At the HSE06 (partly with r2SCAN force constants) + T-matrix and Boltzmann transport level, P_N in β-silicon nitride (6h N site, charge +1, 1 unpaired electron, no free-carrier scattering, 1e20 defects/cm³, averaged over directions) (remark: the same calculation in r2SCAN missed its lab check on dopants that give free carriers; the defect's scattering is probably a little low; leaves out scattering by the defect's spin or reorientation; this method makes the pure crystal's conductivity far too high) shows a thermal resistivity increment ΔW (300 K) of 8.3 m K/kW.